At the detailed balance with unit sticking on rev-vdW-DF2 level, RuOF2 adsorbed on the Ru(0001) surface (remark: this method missed its lab check on binding energies; some starts fell apart, so it may be short-lived) shows a log10(k_d/s⁻¹) for desorption at 200 °C of -26.4, a log10(k_d/s⁻¹) for desorption at 300 °C of -18.7 and a log10(k_d/s⁻¹) for desorption at 400 °C of -13.4.
According to detailed balance with unit sticking on rev-vdW-DF2, N2 adsorbed on the Mo(321) surface (remark: this method missed its lab check on binding energies) has a log10(k_d/s⁻¹) for desorption at 200 °C of -3.3, a log10(k_d/s⁻¹) for desorption at 300 °C of 0.2 and a log10(k_d/s⁻¹) for desorption at 400 °C of 2.6.
According to detailed balance with unit sticking on rev-vdW-DF2, C2H4/NiAl(110) with mixed Al/Ni termination (remark: this method missed its lab check on binding energies) has a log10(k_d/s⁻¹) for desorption at 200 °C of 11.4, a log10(k_d/s⁻¹) for desorption at 300 °C of 12.1 and a log10(k_d/s⁻¹) for desorption at 400 °C of 12.6.
At the detailed balance with unit sticking on optB88-vdW//rev-vdW-DF2 level, SiBr3N(CH3)2 bound to the silicon-terminated (10-11) face of hexagonal-phase MoSi2 (remark: the same calculation in rev-vdW-DF2 missed its lab check on binding energies) shows a log10(k_d/s⁻¹) for desorption at 200 °C of 9.4, a log10(k_d/s⁻¹) for desorption at 300 °C of 10.9 and a log10(k_d/s⁻¹) for desorption at 400 °C of 11.8.
According to detailed balance with unit sticking on RPBE//rev-vdW-DF2, F_ad on TiAl(110) (γ phase, Al-terminated) (remark: the same calculation in rev-vdW-DF2 missed its lab check on binding energies) has a log10(k_d/s⁻¹) for desorption at 200 °C of -36.7, a log10(k_d/s⁻¹) for desorption at 300 °C of -27.8 and a log10(k_d/s⁻¹) for desorption at 400 °C of -21.5.
According to detailed balance with unit sticking on r2SCAN+rVV10//rev-vdW-DF2, Al(CH3CH(CH2)CH3)2(Me-amd) adsorbed on Al-terminated θ-CuAl2(001) (Me-amd: N,N'-dimethylacetamidinate) (remark: the same calculation in rev-vdW-DF2 missed its lab check on binding energies) has a log10(k_d/s⁻¹) for desorption at 200 °C of 0.1, a log10(k_d/s⁻¹) for desorption at 300 °C of 3.9 and a log10(k_d/s⁻¹) for desorption at 400 °C of 6.6.
According to detailed balance with unit sticking on r2SCAN+rVV10//rev-vdW-DF2, AlH3 adsorbate on Al3Ta(110), Al-terminated (remark: the same calculation in rev-vdW-DF2 missed its lab check on binding energies) has a log10(k_d/s⁻¹) for desorption at 200 °C of -8.4, a log10(k_d/s⁻¹) for desorption at 300 °C of -4.0 and a log10(k_d/s⁻¹) for desorption at 400 °C of -1.0.
According to detailed balance with unit sticking on rev-vdW-DF2, N2H4 adsorbed on the Rh(211) surface (remark: this method missed its lab check on binding energies) has a log10(k_d/s⁻¹) for desorption at 200 °C of -1.3, a log10(k_d/s⁻¹) for desorption at 300 °C of 1.8 and a log10(k_d/s⁻¹) for desorption at 400 °C of 4.0.
At the detailed balance with unit sticking on rev-vdW-DF2 level, SiH3OH adsorbed on W(110) (remark: this method missed its lab check on binding energies; some starts fell apart, so it may be short-lived) shows a log10(k_d/s⁻¹) for desorption at 200 °C of -12.7, a log10(k_d/s⁻¹) for desorption at 300 °C of -7.5 and a log10(k_d/s⁻¹) for desorption at 400 °C of -3.9.
At the detailed balance with unit sticking on r2SCAN+rVV10//rev-vdW-DF2 level, MoOI4 adsorbed on Si-terminated Mo5Si3(110) (remark: the same calculation in rev-vdW-DF2 missed its lab check on binding energies; some starts fell apart, so it may be short-lived) shows a log10(k_d/s⁻¹) for desorption at 200 °C of -32.3, a log10(k_d/s⁻¹) for desorption at 300 °C of -23.4 and a log10(k_d/s⁻¹) for desorption at 400 °C of -17.1.
At the detailed balance with unit sticking on RPBE//rev-vdW-DF2 level, AlCpCl2 adsorbed on Al/Rh-terminated RhAl(110) (remark: the same calculation in rev-vdW-DF2 missed its lab check on binding energies) shows a log10(k_d/s⁻¹) for desorption at 200 °C of 9.7, a log10(k_d/s⁻¹) for desorption at 300 °C of 11.3 and a log10(k_d/s⁻¹) for desorption at 400 °C of 12.4.
According to detailed balance with unit sticking on r2SCAN+rVV10//rev-vdW-DF2, Co(CO)3(NO)/CoSi(100) with mixed Co/Si termination (remark: the same calculation in rev-vdW-DF2 missed its lab check on binding energies; a pose with a barely broken bond is lower; some starts fell apart, so it may be short-lived; the slab's lower magnetic state isn't used) has a log10(k_d/s⁻¹) for desorption at 200 °C of -5.4, a log10(k_d/s⁻¹) for desorption at 300 °C of -1.1 and a log10(k_d/s⁻¹) for desorption at 400 °C of 1.8.
At the detailed balance with unit sticking on optB88-vdW//rev-vdW-DF2 level, HI/Al3Sc(111) with mixed Al/Sc termination (remark: the same calculation in rev-vdW-DF2 missed its lab check on binding energies) shows a log10(k_d/s⁻¹) for desorption at 200 °C of 9.0, a log10(k_d/s⁻¹) for desorption at 300 °C of 9.9 and a log10(k_d/s⁻¹) for desorption at 400 °C of 10.5.
According to detailed balance with unit sticking on r2SCAN+rVV10//rev-vdW-DF2, the CH(SiH3)CHCHCHCH ring adsorbed on Ni/Si-terminated NiSi(111) (remark: the same calculation in rev-vdW-DF2 missed its lab check on binding energies) has a log10(k_d/s⁻¹) for desorption at 200 °C of -2.7, a log10(k_d/s⁻¹) for desorption at 300 °C of 1.1 and a log10(k_d/s⁻¹) for desorption at 400 °C of 3.7.
At the detailed balance with unit sticking on optB88-vdW//rev-vdW-DF2 level, N2 adsorbate on RuAl(100), Al-terminated (remark: the same calculation in rev-vdW-DF2 missed its lab check on binding energies) shows a log10(k_d/s⁻¹) for desorption at 200 °C of 9.8, a log10(k_d/s⁻¹) for desorption at 300 °C of 11.1 and a log10(k_d/s⁻¹) for desorption at 400 °C of 11.9.
According to detailed balance with unit sticking on rev-vdW-DF2, the Si-terminated HfSi(210) slab with SiH3I adsorbed (bulk axes b < c < a) (remark: this method missed its lab check on binding energies; some starts fell apart, so it may be short-lived) has a log10(k_d/s⁻¹) for desorption at 200 °C of -3.8, a log10(k_d/s⁻¹) for desorption at 300 °C of -0.3 and a log10(k_d/s⁻¹) for desorption at 400 °C of 2.2.